Simulation summary

Within DFT-r2SCAN, K2O2Sn (P212121, #19) is found to have a distance to the next valence band of 0.07 eV.